DFT results

crystal & space group & case & method & remark & result \\
\hline
hexagonal zinc monosulfide & - & B4-type starting model & PBEsol & - & relative total energy (R3m phase taken as zero) 1.49 meV per atom \\
β-carborundum & - & - & PET-MAD-S 1.6 (machine-learned potential) & - & relative total energy (R3m phase taken as zero) -2.22 meV per atom \\
ordered Mg$_{0.5}$Zn$_{0.5}$O & R$\bar{3}$m & - & PBE+D3 & - & relative total energy (R3m phase taken as zero) -2.29 meV per atom \\
cubic perovskite potassium metaniobate & - & - & PBEsol & doubtful: it includes the strain energy of another functional's geometry & relative total energy (R3m phase taken as zero) 3.12 meV per atom \\
bismuth arsenide & P6$_3$mc & - & PBE & - & relative total energy (R3m phase taken as zero) 124.2 meV per atom \\
ordered Cd$_{0.5}$Zn$_{0.5}$S & P3m1 & - & AM05+U & doubtful: it includes the strain energy of another functional's geometry & relative total energy (R3m phase taken as zero) 1.04 meV per atom \\
wurtzite germanium carbide & P6$_3$mc & B4-type starting model & r2SCAN & - & relative total energy (R3m phase taken as zero) 4.23 meV per atom \\
orthorhombic germanium(II) selenide & - & - & rev-vdW-DF2 & - & relative total energy (R3m phase taken as zero) 14.06 meV per atom \\
strontium titanium trioxide & P4mm & - & MACE-MPA-0 (machine-learned potential) & - & relative total energy (R3m phase taken as zero) 0.53 meV per atom \\
tetragonal BaTiO3 & P4mm & - & AM05+SOC & doubtful: it includes the strain energy of another functional's geometry & relative total energy (R3m phase taken as zero) 2.03 meV per atom \\
indium(II) selenide & F$\bar{4}$3m & - & PET-MAD-S 1.6 (machine-learned potential) & doubtful: it includes the strain energy of another functional's geometry & relative total energy (R3m phase taken as zero) 369.5 meV per atom \\
normal spinel magnesium gallium oxide & - & - & PBEsol & - & relative total energy (R3m phase taken as zero) -17.10 meV per atom \\
CaBi2O4 & Fd-3m & - & CHGNet 0.3.0 (machine-learned potential) & - & relative total energy (R3m phase taken as zero) 15.82 meV per atom \\
tetragonal lead(II) titanate & - & - & r2SCAN & doubtful: it includes the strain energy of another functional's geometry & relative total energy (R3m phase taken as zero) -9.76 meV per atom \\
ordered Cd$_{0.5}$Zn$_{0.5}$O & R$\bar{3}$m & - & LDA & doubtful: it includes the strain energy of another functional's geometry & relative total energy (R3m phase taken as zero) -3.92 meV per atom \\
ordered Cd$_{0.5}$Zn$_{0.5}$Se & P3m1 & - & LDA & - & relative total energy (R3m phase taken as zero) 3.57 meV per atom \\
CuAu-ordered Ga$_{0.5}$Al$_{0.5}$N & P$\bar{4}$m2 & - & MACE-MPA-0 (machine-learned potential) & - & relative total energy (R3m phase taken as zero) -0.73 meV per atom \\
zinc germanium dinitride & P2$_1$/c & - & r2SCAN & doubtful: it includes the strain energy of another functional's geometry & relative total energy (R3m phase taken as zero) -119.0 meV per atom \\
GaSe & P-6m2 & - & LDA & - & relative total energy (R3m phase taken as zero) 0.36 meV per atom; G$_H$ 18.94 GPa; Hill Young's modulus E$_H$ 47.33 GPa \\
LiAgO & F-43m & - & SevenNet-0 (machine-learned potential) & - & relative total energy (R3m phase taken as zero) 174.9 meV per atom \\
ordered Mg$_{0.5}$Cd$_{0.5}$Te & I$\bar{4}$2d & - & r2SCAN+D3(BJ) & - & relative total energy (R3m phase taken as zero) -0.24 meV per atom \\
SiSn & P63/mmc & - & MACE-MPA-0 (machine-learned potential) & - & relative total energy (R3m phase taken as zero) 248.3 meV per atom \\